First-principles data

LaCd3As3 [P6_3/mmc] by HSE06 -> calculated E_g 0.88 eV
LiInW2O8 [C2/c] by r²SCANh -> calculated E_g 4.67 eV
LaTaO4 [I4_1/amd] by HSE06 -> calculated E_g 6.06 eV
OsTeSe [Pmn2_1] by r²SCAN+rVV10 -> calculated E_g 0.81 eV
RaTe [Pm-3m] by HSEsol -> calculated E_g 1.71 eV
LiOH·H2O [Cmc2_1] by HSE06 -> calculated E_g 6.76 eV
SrHgSiS4 [I-4] by r2SCAN -> calculated E_g 1.73 eV
HgCo2O4 [Fd-3m] by HSE06 -> calculated E_g 3.31 eV
α-BeO by DD-r²SCANH -> calculated E_g 11.73 eV; vs experimental value: band gap = 10.4 eV
Rb3Lu(PO4)2 [P-3m1] by HSE06 -> calculated E_g 6.53 eV
ordered Mg0.8Zn0.2O [I4/m] by HSE06 -> calculated E_g 5.21 eV
ZnMnFeF6 [P4_2nm] by r²SCAN+U -> calculated E_g 2.53 eV
TiVO4 [P2_1] by r²SCAN+U -> calculated E_g 0.63 eV
tetragonal AgInS2 by r²SCANh -> calculated E_g 1.47 eV; vs experimental value: band gap = 1.9 eV (chalcopyrite, direct, at unspecified low temperature, electroreflectance)
Bi2O2S [Amm2] by HSE06 -> calculated E_g 1.97 eV
CsBrF2 [R-3m] by HSE06 -> calculated E_g 4.80 eV